[HSE06] wadsleyite (Mg2SiO4) in Imma, at 10 GPa: calculated band-gap energy = 7.01 eV [measured: Mg2SiO4 (forsterite, Pnma) at ambient pressure: optical gap = 7.5 eV (single crystal, onset of absorption, possibly excitonic, band gap may be higher, optical transmission)]